r2SCAN+rVV10 predicts that Cs4ICl3 [P4/mmm] has a volume of 37.1 Å³/atom.